Simulation summary

- anatase-type zirconia, (001) face, 5.4 Å film: DFT-LDA electron affinity χ 2.88 eV [expt.: ZrO2 (phase not stated): electron affinity = 2.07 eV]
- Ge (P43212), (001) surface, 7.1 Å film, hydrogen-capped: HSE06@PBE electron affinity χ 3.46 eV
- Al2GaIn2P5 (R3m), (11-20) face, 4.0 Å film: DFT (PBEsol) electron affinity χ 3.74 eV
- BiSb3Se2Te4 (Cm), 2D sheet, 2 layers: PBE+D3(BJ) electron affinity χ 4.44 eV
- CuSi2N3 (Cmc21), (110) surface, 9.5 Å film: HSE06 hybrid DFT electron affinity χ 2.00 eV
- Cd2CaAs2 (P-3m1), (11-20) face, 6.7 Å film: MS2 electron affinity χ 4.13 eV
- TiZrSr2O6 (I4/m), (100) face, 11.2 Å film: DFT (PBE) electron affinity χ 3.02 eV
- vacancy-ordered double perovskite cesium tellurium chloride, (111) face, 18.1 Å film: revTPSS electron affinity χ 3.25 eV
- Sb2SSeTe (R3m), 2D sheet, 2 layers: r2SCAN+rVV10 (remark: doubtful) electron affinity χ 4.51 eV
- zinc-blende CdTe (F-43m), (110) surface, 9.1 Å film: DFT-LDA electron affinity χ 4.04 eV [expt.: CdTe (cubic, F-43m): electron affinity = 4.28 eV]
- zinc-blende gallium phosphide (F-43m), (110) face, 9.6 Å film: HSE06 hybrid DFT electron affinity χ 4.22 eV [expt.: electron affinity = 3.45 eV (single crystal, (110) face, cleaved surface, approximate preliminary value, photoemission)]
- In2SeS (Pm), 2D sheet, 1 layer: PBE+D3(BJ) electron affinity χ 4.42 eV
- Sn3S2Se4 (C2/m), 2D sheet, 1 layer: PBE+D3(BJ) electron affinity χ 5.16 eV
- wurtzite ZnTe (P63mc), (10-10) surface, 14.8 Å film: DFT (PBE) electron affinity χ 3.74 eV [expt.: ZnTe (zincblende, F-43m): electron affinity = 3.53 eV (300 K)]
- tetragonal lead(II) oxide, 2D sheet, 3 layers: DFT-LDA electron affinity χ 2.83 eV
- GeSi3 (Fmm2), (100) face, 11.7 Å film, hydrogen-capped: DFT-LDA electron affinity χ 3.59 eV
- lanthanum copper oxyselenide (P4/nmm), (100) face, 6.0 Å film: DFT (PBEsol) electron affinity χ 2.38 eV
- GaTeCl (Pnnm), 2D sheet, 1 layer: HSE06@PBE electron affinity χ 3.96 eV
- Sb3GaSeS3Te2, sheet: HSE06 hybrid DFT (remark: doubtful) electron affinity χ 4.30 eV
- ZnCdMg2O4 (P3m1), (11-20) face, 8.3 Å film: DFT (PBEsol) electron affinity χ 4.08 eV
- tin monoxide (Pmn21), 2D sheet, 1 layer: PBE+D3(BJ) electron affinity χ 2.82 eV [expt.: SnO (P4/nmm): electron affinity = 3.8 eV (printed film about 4 nm thick, UPS)]
- zinc-blende SiGe, (110) face, 7.9 Å film, hydrogen-capped: DFT (PBE) electron affinity χ 3.35 eV
- GaBAs2 (R3m), (11-20) face, 14.9 Å film: DFT (PBE) electron affinity χ 4.41 eV
- HfO2 (Pbca), (001) surface, 10.1 Å film: HSE06@PBE electron affinity χ 3.33 eV [expt.: HfO2 (phase not stated): electron affinity = 2.7 eV]
- Al2CS (R3m), (11-20) face, 13.8 Å film: PBE+D2 electron affinity χ 3.87 eV
- Ag2TaNbO6 (R-3), (11-20) surface, 10.9 Å film: DFT-LDA electron affinity χ 4.24 eV
- CuRhCs4C4 (P-3m1), (11-20) face, 5.6 Å film: DFT (PBEsol) electron affinity χ 0.76 eV
- Al6Te3SeS2, 2D sheet: HSEsol (remark: doubtful) electron affinity χ 3.63 eV
- SnGe (F-43m), (110) surface, 4.4 Å film, hydrogen-capped: DFT (PBE) electron affinity χ 3.53 eV
- nickel dioxide, 2D sheet, under -1.5% of biaxial strain in its plane: HSE06 hybrid DFT electron affinity χ 6.70 eV
- 3R-molybdenum disulfide, 2D sheet, 4 layers: DFT-LDA (remark: doubtful) electron affinity χ 4.46 eV [expt.: MoS2 (P63/mmc): electron affinity = 4 eV]
- K2PtH4 (I4/mmm), (100) surface, 14.2 Å film: DFT (PBEsol) electron affinity χ 2.53 eV